Computed values

r2SCAN+rVV10 predicts that one CO molecule in low-k organosilicate glass (SiCOH) with a 1:3 CH3:Si ratio (Si₃₀C₁₀O₅₅H₃₀ supercell) (energetically preferred site in one glass model, centered 3.34 Å from the nearest atom of the unperturbed network, closest approach C–H at 2.93 Å) (remark: not checked against measurements; the glass is a bond-switching model) has a solution energy (from the free gas, negative if bound) of -0.28 eV and a zero-point correction to the solution energy of 0.02 eV.
HSE06 on r2SCAN geometries gives an extra La atom in amorphous SiO2 (charge +3, Fermi level at mid-gap, mean over cells' lowest sites) (remark: not checked against measurements; a learned potential made the glass) a solution energy (against a free La atom) of -4.61 eV.
HSE06 on r2SCAN geometries predicts that an extra Be atom in amorphous InGaZnO4 (charge +2, Fermi level at mid-gap, mean over cells' lowest sites) (remark: not checked against measurements; a learned potential made the glass) has a solution energy (against a free Be atom) of -9.38 eV.
DD-PBE0 on r2SCAN geometries predicts that an interstitial Cu in fluorinated silica glass (SiOF) containing 7% F (net charge 0, mean of per-cell minimum-energy sites) (remark: not checked against measurements; the glass is a bond-switching model) has a solution energy (against a free Cu atom) of 0.30 eV.
r2SCAN on r2SCAN+rVV10 geometries predicts that one Ar atom in amorphous Ta2O5 (at one cell's lowest site, centred 3.22 Å from the nearest atom of the undisturbed glass, closest contact Ar to O 3.23 Å) (remark: not checked against measurements; a learned potential made the glass) has a solution energy (from the free gas, negative if bound) of -0.07 eV.
r2SCAN on r2SCAN+rVV10 geometries predicts that one He atom in non-crystalline ZrO₂ (energetically preferred site in one glass model, centered 2.38 Å from the nearest atom of the unperturbed network, closest approach He–O at 2.41 Å) (remark: not checked against measurements; a learned potential made the glass) has a solution energy (from the free gas, negative if bound) of 0.22 eV.
r²SCAN predicts that Ru in an interstitial position in Nb₄N₃ [I4/mmm] (remark: not checked against measurements) has a solution energy (against bulk Ru) of 5.26 eV.
HSE06 on r2SCAN geometries gives an Sb atom dissolved interstitially in amorphous Si₃N₄ (in charge state +1, E_F = (E_VBM + E_CBM)/2, averaged over the most favourable site per cell) (remark: not checked against measurements; a learned potential made the glass; the guest binds to a flaw of the glass in some cells) a solution energy (against a free Sb atom) of 0.81 eV.
r2SCAN+rVV10 predicts that one H2O molecule in amorphous carbon hydrogenated to 36 at.% H (model composition C₉₆H₅₄) (at the minimum-energy site of one simulation cell, centre 2.38 Å from the closest atom of the guest-free glass, closest contact H···H = 2.19 Å) (remark: not checked against measurements; the glass is a bond-switching model; for the intact gas, which may also react with the glass) has a solution energy (from the free gas, negative if bound) of -0.58 eV and a zero-point correction to the solution energy of 0.07 eV.
r²SCAN gives Cl at a vacancy trap on the Al sublattice of trinickel aluminide (Ni₃Al) [Pm3̄m] (Cl adjacent to 12 Ni, relative to the defect-free crystal and gas-phase Cl₂, pure Al as reservoir for the removed Al) (remark: not checked against measurements; run without spin, though r2SCAN would give the crystal moments) a solution energy (without zero-point energy) of 4.17 eV and a solution energy (with zero-point energy) of 4.18 eV.
RPBE on r2SCAN geometries gives W at the Zr position in zirconium diboride (ZrB₂) [P6/mmm] (rich conditions defined by equilibrium with the elemental solids or by vacancy formation energies falling to zero, other intermetallic or compound phases disregarded) (remark: not checked against measurements; may not be converged with the cell's size) a solution energy (Zr-rich, W from bulk W) of 2.64 eV and a solution energy (B-rich, W from bulk W) of -0.34 eV.
r2SCAN on r2SCAN+rVV10 geometries gives one NO molecule in amorphous Si4O5N2 (at one cell's lowest site, centred 2.94 Å from the nearest atom of the undisturbed glass, closest contact N to O 2.77 Å) (remark: not checked against measurements; a learned potential made the glass; the search can miss sites where the gas takes an electron or reacts) a solution energy (from the free gas, negative if bound) of -0.12 eV.
r2SCAN+rVV10 on r2SCAN geometries predicts that an Cu atom dissolved interstitially in amorphous As₂Se₃ (in charge state +1, E_F = (E_VBM + E_CBM)/2, averaged over the most favourable site per cell) (remark: not checked against measurements; a learned potential made the glass; the guest binds to a flaw of the glass in some cells) has a solution energy (against bulk Cu) of -0.03 eV and a solution energy (against a free Cu atom) of -4.17 eV.
DD-PBE0 on r2SCAN geometries gives an interstitial La in organosilicate glass (SiCOH), CH3/Si = 1/3 (in charge state +2, E_F = (E_VBM + E_CBM)/2, averaged over the most favourable site per cell) (remark: not checked against measurements; the glass is a bond-switching model) a solution energy (against a free La atom) of -4.72 eV.
PBEsol on r2SCAN geometries predicts that Ru at the C position in dimolybdenum carbide (Mo₂C) [Pbcn] (remark: not checked against measurements) has a solution energy (against bulk Ru and diamond) of 5.39 eV.
PBE0-D3(BJ) on r2SCAN+rVV10 geometries predicts that one NH3 molecule in Si₄₀O₄₀N₁₈C₁₀H₁₄ model of amorphous SiOCN with 11 at.% hydrogen (energetically preferred site in one glass model, centered 1.99 Å from the nearest atom of the unperturbed network, closest approach N–H at 1.87 Å) (remark: not checked against measurements; the glass is a bond-switching model) has a solution energy (from the free gas, negative if bound) of -0.73 eV.
PBEsol on r2SCAN geometries gives an extra B atom in amorphous Ta2N (relaxed from the largest voids, mean over sites) (remark: not checked against measurements; a learned potential made the glass; the glass settled further at some sites) a solution energy (against bulk B) of -0.58 eV.
HSE06 on r2SCAN geometries predicts that iridium interstitial in methylated silica glass (SiCOH) with two methyls per three silicon atoms (net charge 0, mean of per-cell minimum-energy sites) (remark: not checked against measurements; the glass is a bond-switching model) has a solution energy (against a free Ir atom) of -2.54 eV.
PBE0-D3(BJ) on r2SCAN+rVV10 geometries gives one Kr atom in non-crystalline AlN (energetically preferred site in one glass model, centered 0.85 Å from the nearest atom of the unperturbed network, closest approach Kr–Al at 2.40 Å) (remark: not checked against measurements; a learned potential made the glass; bonds of the glass change) a solution energy (from the free gas, negative if bound) of 3.81 eV.
PBEsol on rescaled r2SCAN geometries gives O at a vacancy trap on the N sublattice of tantalum nitride (TaN) [P6̄m2] (O coordinated by 6 Ta and 8 N, vacancy formation energy included, O from H₂O releasing H₂, removed N referenced to elemental N) (remark: not checked against measurements) a solution energy (without zero-point energy) of 2.09 eV and a solution energy (with zero-point energy from r2SCAN) of 1.88 eV.
r²SCAN predicts that an Ru atom dissolved interstitially in amorphous Al₃O₃N (net charge 0, mean of per-cell minimum-energy sites) (remark: not checked against measurements; a learned potential made the glass) has a solution energy (against bulk Ru) of 4.22 eV and a solution energy (against a free Ru atom) of -2.05 eV.
optB86b-vdW on r2SCAN geometries gives Y at the Si position in nickel monosilicide (NiSi) [Pnma] (rich conditions defined by equilibrium with the elemental solids or by vacancy formation energies falling to zero, other intermetallic or compound phases disregarded) (remark: not checked against measurements) a solution energy (Ni-rich, Y from bulk Y) of -0.01 eV and a solution energy (Si-rich, Y from bulk Y) of 0.97 eV.
r²SCAN gives Ru at the Ti position in titanium disilicide (TiSi₂) [Fddd] (remark: not checked against measurements) a solution energy (against bulk Ru and bulk Ti) of 0.40 eV.
rev-vdW-DF2 on r2SCAN+rVV10 geometries predicts that one Ne atom in amorphous SiO2 of ordinary density, built by bond switching (at one cell's lowest site, centred 3.1 Å from the nearest atom of the undisturbed glass, closest contact Ne to O 3.10 Å) (remark: not checked against measurements; the glass is a bond-switching model) has a solution energy (from the free gas, negative if bound) of -0.11 eV.